First-principles data

Calculations on Co in an interstitial position in m-HfO2 (spin magnetic moments of 0 and 1 μB in charge states -1 and -2, respectively) with DD-r2SCAN (remark: one charge is never the lowest (negative U); the carrier changes its orbital on the way; one vibration describes it poorly; from an extrapolated curve; such barriers missed their lab check, and real ones can be far lower) yield a classical capture barrier from the configuration-coordinate curves (electron capture at charge -1) of 0.19 eV and a Marcus capture barrier (electron capture at charge -1) of 0.18 eV.